Computed values

LiReO4 (P2/c)
functional: r2SCAN, averaged at 300 K
mean hole mass: 3.34 mₑ

InSn2Br5 (I4/mcm)
functional: r2SCAN+rVV10, averaged at 300 K
mean hole mass: 1.07 mₑ

ordered LuCuSe0.5S1.5 (P3m1)
functional: r2SCAN, averaged at 300 K
mean hole mass: 0.57 mₑ

BiCd2O2(AsO4) (Cmc21)
functional: r2SCAN, averaged at 300 K
mean hole mass: 4.14 mₑ